Calculated properties

Within PBE0-D3(BJ), gaseous AuMe(vtms) (vtms: vinyltrimethylsilane) is found to have a r_min(Au–C), centre to ligand of 2.039 Å, a longest Au-C bond length, centre to ligand of 2.235 Å, an intrinsic atomic orbital charge on the central Au of 0.44 e and a net atomic charge of the central gold atom by Bader partitioning of 0.13 e.

Within ωB97X-D3(BJ), gaseous AuMe3(PMe3)⁺ (doublet, cation of: trimethyl(trimethylphosphine)gold) is found to have a min. Au-C distance (centre to ligand) of 2.062 Å, a longest center-to-ligand Au–C distance of 2.149 Å, an Au-P internuclear distance of 2.390 Å, a smallest C–Au–C bond angle of 87 °, a max. bond angle C-Au-C of 154 ° and a smallest C–Au–P valence angle of 94 °.